1. Li3SbSe4 (P-43m): QSGW with the vertex band gap by QSGW with the vertex 3.90 eV, least direct gap by QSGW with the vertex 3.99 eV
2. ZnK2O2 (Ibam): QSGW with the vertex band gap by QSGW with the vertex 5.54 eV, least direct gap by QSGW with the vertex 5.54 eV
3. BeLiN (P4/nmm): QSGW with the vertex band gap by QSGW with the vertex 6.37 eV, least direct gap by QSGW with the vertex 6.69 eV
4. HgCaO2 (R-3m): QSGW with the vertex band gap by QSGW with the vertex 5.26 eV, least direct gap by QSGW with the vertex 5.74 eV